| formula | space group | method | net magnetic moment [μB per atom] |
|---|---|---|---|
| YbNi2B2C | I4/mmm | r2SCAN meta-GGA | 0.00 |